DFT results

HfMoTi (No. 62), under 10 GPa / PBE / volume per atom 17.1 Å3/atom
Ga5As4Sb (No. 44) / GFN1-xTB (tight binding) / volume per atom 25.0 Å3/atom